Computed values

When the etch step (*O)SiF3 + HF(g) + HF(g) → *OH + HF(g) + SiF4(g) (HF breaking the last Si-O back bond, with a second HF as the proton's relay; once the site has reacted with 1 HF) on α-quartz SiO2(0001) with 9.7 F per nm² (1.44 nm² cell) is calculated with r2SCAN+rVV10 (remark: this method missed its lab check on barriers; a higher saddle may lie on the way; the saddle covers only a later part of the step), the saddle-point energy relative to the separated-reactant asymptote is 0.60 eV.